Simulation summary

When Mg2SCl2 (P-3m1, trigonal) is calculated with r2SCAN+rVV10, the energy separation ΔE to the next valence band is 0.00 eV.